First-principles data

When O interstitial near the interface of SiO2 on both c-plane faces of 4H-SiC (model no. 3) (4H-SiC (0001) Si-face/SiO2, interface 1, 5.6 Å into the 4H-SiC, charge +2 bonded to 1 C and 2 Si, charge -2 bonded to 4 Si) is calculated with DFT (r2SCAN) (remark: one site in one model; one charge is only metastable; its depth differs with its charge; the same calculation in HSE06 missed its lab check), the (+2/+1) charge transition level above the VBM of 4H-SiC is -0.49 eV.